Computed values

Formula; System; Functional; Remark; Shift in carbon 1s binding energy from that of C bonded to 3 H and O in vapor-phase hafnium tetramethoxide [eV]; Initial-state part of the C 1s shift (relative to C bonded to 3 H and O in gaseous Hf(OMe)4) [eV]; Final-state (screening) part of the C 1s shift (relative to C bonded to 3 H and O in gaseous Hf(OMe)4) [eV]
α-cristobalite SiO₂(101) surface with 4.9 single silanol groups per nm²; "C atom (in C2H7HfO2; bonded to 3 H and O; one of 2 alike) of the adsorbed product of the step O-Hf(OMe)3* → O-HfH(OMe)2* + H2C=O (earlier: Hf(OMe)4 monomer binds at O-H and loses OMe as MeOH), coverage 0.61 per nm²"; r2SCAN ΔSCF on r2SCAN+rVV10 geometries; "not checked against measurements; the product may have lower forms"; -0.17; 0.46; -0.63